Computed values

| crystal | space group | system | method | remark | result |
|---|---|---|---|---|---|
| Zn3BeTe4 | P-43m | Zn on Te's site | DD-RSH-CAM | - | trap level Et − Ev (2-/-) 2.29 eV; trap depth Ec − Et (2-/-) 0.86 eV |
| tetragonal CsRb2CdH5 | I4/mcm | cadmium-on-rubidium antisite | r²SCAN with HSE06 band edges | - | trap level Et − Ev (-/+) 2.33 eV; trap depth Ec − Et (-/+) 1.46 eV |
| orthorhombic BaAu2SnS4 | C222_1 | sulfur-site nitrogen, Wyckoff 8c, x = 0.22, y = 0.32, z = 0.01 | r²SCAN+rVV10 with HSE06 band edges | further charges may be stable | trap level Et − Ev (-/0) 0.25 eV; trap depth Ec − Et (-/0) 1.23 eV |
| perovskite YGaO3 | Pnma | Cr on Ga's site | HSE06 hybrid DFT | - | trap level Et − Ev (2+/3+) 0.10 eV; trap depth Ec − Et (2+/3+) 5.72 eV; trap level Et − Ev (+/2+) 0.69 eV; trap depth Ec − Et (+/2+) 5.13 eV; trap level Et − Ev (0/+) 1.63 eV; trap depth Ec − Et (0/+) 4.18 eV |